Calculated properties

With PBE+U, we obtain for Sr4Mn2TlO9 (space group Fmm2) a net spin moment of 0.44 μB/atom. With GGA-PBEsol, we obtain for KNaFeF4 (space group Fmm2) a net spin moment of 0.00 μB/atom.